Calculated properties

| Crystal | Space group | System | Functional | Density of states within about 0.4 eV of the Fermi level [states/eV per atom] |
|---|---|---|---|---|
| rhombohedral Co$_3$NiSi$_4$ | R3, #146 | neutral V$_\text{Ni}$ defect, 32-site supercell | PBE | 0.363 |